4H-SiC in No. 186, phosphorus incorporated on the silicon sublattice, 4H, Si(k) site, q = +1, defect concentration 1×10²⁰ cm⁻³, free-carrier scattering neglected, directionally averaged by r2SCAN + T-matrix and Boltzmann transport (remark: this method missed its lab check on dopants that give free carriers; the defect's scattering is probably a little low) → phonon thermal conductivity at 200 K 881 W/(m·K), phonon thermal conductivity at 400 K 263 W/(m·K), phonon thermal conductivity at 600 K 153 W/(m·K)